DFT results

- rhombohedral Y3BiO6 (R-3, no. 148): r2SCAN, of the electrons alone, at long wavelengths refractive index 2.086, birefringence 0.020
- Gd2ZrO5 (Cmcm): HSE06, of the electrons alone, at long wavelengths refractive index 1.886, birefringence 0.046
- MgZrO3 (R3c): HSE06, of the electrons alone, at long wavelengths refractive index 1.952, birefringence 0.031
- thortveitite-type yttrium disilicate: r2SCAN, of the electrons alone, at long wavelengths refractive index 1.749, birefringence 0.063 [experiment: Y2Si2O7 (phase not stated): refractive index 1.738 (at 589 nm, middle principal value)]
- rhombohedral ZnGaPS (R3m, no. 160): r2SCAN, of the electrons alone, at long wavelengths refractive index 2.690, birefringence 0.060
- monoclinic strontium aluminate (SrAl2O4) (P2_1, no. 4): r2SCAN, of the electrons alone, at long wavelengths refractive index 1.659, birefringence 0.010 [experiment: refractive index 1.663 (at 589 nm, greatest principal value)]
- orthorhombic Sm3SbO7 (Cmcm, no. 63): r2SCAN, of the electrons alone, at long wavelengths refractive index 2.016, birefringence 0.009
- Y2MoO6 (C2/c): r2SCAN, of the electrons alone, at long wavelengths refractive index 2.090, birefringence 0.078